formula	space group	system	theory	remark	result
monoclinic ScIn$_{2}$GaN$_{4}$	C2/m	+3% biaxial strain in the (010) plane, other dimensions held	DFT-PBEsol	doubtful	average high-frequency dielectric constant 10.85; mean long-wavelength refractive index 3.293
monoclinic Be$_{2}$TeO	Cm	-	HLE17	-	orientationally averaged effective hole mass (harmonic average) 0.763 m_e
RhPt2Zn	Cmmm	-3% biaxial strain in the (001) plane	PET-OMat-S (machine-learned potential)	without LO-TO splitting	highest Γ-point phonon frequency 238 cm⁻¹
tetragonal BeCu$_{2}$Br$_{4}$	I-42m	-	DFT-PBEsol	-	second-order elastic constant C$_{13}$ 26.90 GPa; second-order elastic constant C$_{33}$ 45.21 GPa; second-order elastic constant C$_{44}$ 20.95 GPa; Hill-averaged Poisson ratio 0.302; longitudinal acoustic velocity (polycrystalline average) 3.175 km s⁻¹; polycrystalline shear wave velocity 1.690 km s⁻¹